Simulation summary

## Sn3 Sr1 [#166]
PBEsol results
calculated density: 6.60 g cm⁻³
energy above the lowest-energy combination of other phases: -16 meV/atom
electronic density of states at the Fermi level N(E$_{F}$): 0.48 per eV per atom